Calculated properties

We ran r²SCAN on Mg2NbN3 (magnesium niobium nitride) [C2/c] and found that its mean distance from Mg to its 5 nearest neighbours is 2.162 Å. When MgZnGe4O10 [C2] is calculated with HSE, the mean distance from Mg to its 5 nearest neighbours is 2.045 Å and the mean distance from Zn to its 5 nearest neighbours is 2.059 Å.